Calculated properties

PbZrS3 in Pnma; r²SCAN; r2SCAN coherence fraction κC/(κP + κC) at 300 K: 13 %; κph anisotropy ratio (max/min, 300 K, r2SCAN-BTE): 5.00; lattice contribution to the thermal conductivity along the least conducting axis at 300 K, calculated by solving the BTE with the r²SCAN functional: 0.53 W/(m·K); mean phonon Γ/ω (r2SCAN, 300 K): 4.7 %; r2SCAN-BTE phonon thermal conductivity at 300 K, maximised over all directions: 2.65 W/(m·K); r2SCAN BTE mean free path Λ50 at 50% thermal conductivity accumulation at 300 K: 9.9 nm
monoclinic CsZnSb2 in P2_1/c; r²SCAN; r2SCAN coherence fraction κC/(κP + κC) at 300 K: 22 %; mean phonon Γ/ω (r2SCAN, 300 K): 3.2 %; r2SCAN-BTE phonon thermal conductivity at 300 K, maximised over all directions: 0.45 W/(m·K); r2SCAN BTE mean free path Λ50 at 50% thermal conductivity accumulation at 300 K: 7.6 nm; directionally averaged lattice thermal conductivity κl at 300 K for a monoisotopic composition (Peierls–Boltzmann equation, r2SCAN): 0.37 W/(m·K); τ_4ph⁻¹/τ_tot⁻¹ for heat-carrying modes (r2SCAN-BTE, T = 300 K): 16 %
RbUO3Cl in P21/m; r²SCAN; r2SCAN coherence fraction κC/(κP + κC) at 300 K: 16 %; κph anisotropy ratio (max/min, 300 K, r2SCAN-BTE): 5.85; lattice contribution to the thermal conductivity along the least conducting axis at 300 K, calculated by solving the BTE with the r²SCAN functional: 0.37 W/(m·K); mean phonon Γ/ω (r2SCAN, 300 K): 5.4 %; r2SCAN-BTE phonon thermal conductivity at 300 K, maximised over all directions: 2.15 W/(m·K); r2SCAN BTE mean free path Λ50 at 50% thermal conductivity accumulation at 300 K: 2.9 nm